formula & space group & theory & formation energy per atom [eV per atom] \\
\hline
manganese vanadium oxide MnV$_3$O$_4$ & I4/mmm & r2SCAN+U & -2.08 \\